(100)-(2×1) Si0.5Ge0.5 with one Cl on each dimer atom, etch step (*Si)GeCl3 → *SiCl + GeCl2(g) (GeCl2 leaving; once the site has reacted with 2 Cl2), Ge site with initial d(Ge–Cl) = 2.17, 2.17, 2.17 Å and d(Ge–Si) = 2.52 Å, 1.22 nm² supercell
functional: HSE06-D3(BJ)//r2SCAN+rVV10
remark: r2SCAN+rVV10 missed its lab check on desorption; includes the strain of a crowded layer; one random arrangement of the alloy
net reaction energy after product desorption: -0.05 eV
product desorption energy: 0.50 eV

elementary step AlClF2* + * → AlClF* + F* on Al3Ti(110) with Al termination
functional: RPBE//rev-vdW-DF2
remark: this method puts whole depositions too far uphill
reaction energy for separately adsorbed reactants and products: 0.45 eV

glassy HfSiO4, reaction Hf-O + H2O → Hf-OH + H-O of one molecule with one Hf-O bond, representative scissile bond of 2.07 Å, attacked Hf center 6-fold coordinated by O, departing O 3-fold by Hf, angled 98° and 138° from that bond
functional: rev-vdW-DF2 on r2SCAN+rVV10 geometries
remark: the same calculation in r2SCAN+rVV10 missed its lab check on reaction energies; a learned potential made the glass; other bonds change too; the search is unsure in glasses with a metal; the attacked bond doesn't fully break
energy of reaction from the separated gas molecule and glass, negative when energetically favored: -0.01 eV

TiN (100), bare, reaction [C6H13S]* + Ru(tmm)(CO)3 → [C6H13S]Ru(tmm)(CO)2* + CO (Ru(tmm)(CO)3 = tricarbonyl(trimethylenemethane)ruthenium) at a full inhibitor layer of hexanethiol (bound by HexSH → C6H13S* + ½ H2; 5.6 per nm²), less one molecule per cell,, in-plane cell area 1.78 nm²
functional: optB88-vdW//r2SCAN+rVV10
remark: not checked against measurements; other bonds change too
adsorbed-product state energy with respect to the isolated reactants: 1.73 eV
ΔE_rxn (separated reactants → separated products): 1.53 eV

the reaction CHCCHC* → 2 CHC* on Ru(10-15)
functional: optB88-vdW//rev-vdW-DF2
remark: not checked against measurements
reaction energy for separately adsorbed reactants and products: -0.98 eV

the reaction CFO* → CF* + O* on Rh(111)
functional: r2SCAN+rVV10//rev-vdW-DF2
remark: not checked against measurements; the slab's lower magnetic state isn't used
reaction energy for separately adsorbed reactants and products: -0.32 eV

amorphous HfO2 with 6.7 OH/nm², reaction C4H12NSi* + H2 → C4H13NSi + H* at a full inhibitor layer of bis(dimethylamino)dimethylsilane (bound by SiMe2(NMe2)2 + H* → SiC4H12N* + C2H7N; 1.7 per nm²), in-plane cell area 1.19 nm²
functional: optB88-vdW//r2SCAN+rVV10
remark: r2SCAN+rVV10 missed its lab check on layers' densities and losses; one patch of a glass that a learned potential made
ΔE_rxn (separated reactants → separated products): 2.14 eV

the reaction CH3CH2CHC* → CH2CH2CHC* + H* on Ir(211)
functional: RPBE//rev-vdW-DF2
remark: not checked against measurements
reaction energy for separately adsorbed reactants and products: -0.01 eV

CH3C(O)CHCCH2(a) → CH3C(O)CHCCH(a) + H(a) on IrAl(110)-Al/Ir
functional: rev-vdW-DF2
remark: not checked against measurements
reaction energy for separately adsorbed reactants and products: -0.59 eV

Si(100)-(2×1):H with one H per dimer atom, reaction Si-H* + Ru(cymene)(chd) → Si-Ru(cymene)(chd·H)* (Ru(cymene)(chd) = (1,3-cyclohexadiene)(p-cymene)ruthenium), in-plane cell area 1.18 nm²
functional: optB88-vdW//r2SCAN+rVV10
remark: not checked against measurements; the path runs on past a lower product
adsorbed-product state energy with respect to the isolated reactants: -0.85 eV

amorphous SiO2 with 4.1 OH per nm², reaction O-H* + Ru(EtCp)2 → O-Ru(EtCp)* + EtCpH (Ru(EtCp)2 = bis(ethylcyclopentadienyl)ruthenium) at a full inhibitor layer of butyltrihydroxysilane (bound by Si(nBu)(OH)3 + H* → SiC4H11O2* + H2O; 2.8 per nm²), less one molecule per cell,, 1.45 nm² cell
functional: r2SCAN+rVV10
remark: not checked against measurements; one patch of a glass that a learned potential made; the slab has a lower form
adsorbed-product state energy with respect to the isolated reactants: 0.28 eV

reaction MoH2Cp2* → MoH2(Cp)* + (Cp)* on Mo/N-terminated β-Mo2N(001)
functional: optB88-vdW//rev-vdW-DF2
remark: this method puts whole depositions too far uphill
reaction energy for separately adsorbed reactants and products: -0.39 eV

amorphous Al2O3 with 7.2 OH/nm², reaction O-H* + WF6 → O-WF5* + HF at a full inhibitor layer of aniline (bound by aniline + OH* → C6H6N* + H2O; 4.5 per nm²), in-plane cell area 1.11 nm²
functional: rev-vdW-DF2//r2SCAN+rVV10
remark: not checked against measurements; one patch of a glass that a learned potential made; the slab has a lower form
ΔE_rxn (separated reactants → separated products): 1.07 eV

decomposition of surface-bound MoF2 to surface-bound MoF and fluorine adatom on Mo(110)
functional: rev-vdW-DF2
remark: this method puts whole depositions too far uphill
reaction energy for separately adsorbed reactants and products: 0.30 eV

reaction SiOCH(CH2N(CH3)2)(CH3)* → dmap* + Si* on Ni(111), dmap: 1-dimethylamino-2-propoxide
functional: r2SCAN+rVV10//rev-vdW-DF2
remark: not checked against measurements
reaction energy for separately adsorbed reactants and products: 0.18 eV

Re(0001) whose terrace holds 5.7 Cl atoms per nm², etch step *ReCl2 + *Cl → ReCl3(g) (the Re is an adatom, and takes Cl from the terrace), 1.05 nm² slab cell
functional: RPBE//r2SCAN+rVV10
remark: not checked against measurements; the open-shell product is less sure
net reaction energy after product desorption: 3.23 eV
product desorption energy: 2.79 eV
desorption energy of the gaseous product from its lowest adsorbed form found: 3.18 eV

clean wurtzite ZnO(10-10) surface, etch step *OH + *OH → *O + H2O(g) (H2O forming from OH and a neighbouring OH; once the site has reacted with 2 HCl), 1.34 nm² slab cell
functional: rev-vdW-DF2//r2SCAN+rVV10
remark: not checked against measurements; the initial surface may have a lower form
net reaction energy after product desorption: 2.14 eV
ΔE_rxn (to adsorbed products): 0.96 eV

reaction Al(hfac)Cl* → Al(hfac)* + Cl* on Al-terminated θ-CuAl2(001), hfac: hexafluoroacetylacetonate
functional: r2SCAN+rVV10//rev-vdW-DF2
remark: this method puts whole depositions too far uphill
reaction energy for separately adsorbed reactants and products: 0.77 eV

CH3CHC* → CH2CHC* + H* step on the Si-terminated IrSi(011) slab (axes b < a < c)
functional: optB88-vdW//rev-vdW-DF2
remark: not checked against measurements
reaction energy for separately adsorbed reactants and products: 0.02 eV

the reaction H2* → 2 H* on Al-terminated γ-TiAl(110)
functional: r2SCAN+rVV10//rev-vdW-DF2
remark: not checked against measurements; the slab's lower magnetic state isn't used
reaction energy for separately adsorbed reactants and products: -1.23 eV

the reaction RuCl4* + Al* → RuCl3* + AlCl* on Al-terminated RuAl(100)
functional: RPBE//rev-vdW-DF2
remark: this method puts whole depositions too far uphill; a bond is so stretched that an adsorbate may be little more than its pieces
reaction energy for separately adsorbed reactants and products: -0.24 eV

the reaction AlH(dmap)* → Al(dmap)* + H* on Cu(111), dmap: 1-dimethylamino-2-propoxide
functional: RPBE//rev-vdW-DF2
remark: this method puts whole depositions too far uphill
reaction energy for separately adsorbed reactants and products: -0.20 eV

CH3NH2(ads) → CH3(ads) + NH2(ads) on Co(0001)
functional: optB88-vdW//rev-vdW-DF2
remark: not checked against measurements
reaction energy for separately adsorbed reactants and products: -0.11 eV

loss of one H atom from adsorbed CH3OH to the surface, forming CH2OH* and H*, on Si-terminated TiSi2 (C54) (111)
functional: optB88-vdW//rev-vdW-DF2
remark: not checked against measurements
reaction energy for separately adsorbed reactants and products: 0.22 eV